SrZrNi10 (space group P6/mmm) by PET-OMat-S (machine-learned potential) → elastic stiffness coefficient c44 68.03 GPa
CoZrO3 (space group R3c) by SevenNet-0 (machine-learned potential) → lowest optical-branch frequency at the BZ center (negative for an imaginary mode) 106.0 cm-1
LiCa4GaAs4 (space group Cm) by PBE → incompressibility 42 GPa
Cu3Se2 (space group P-421m), +4.5% shear, axes [001] and [110] by PBEsol (remark: doubtful) → τ 1.117 GPa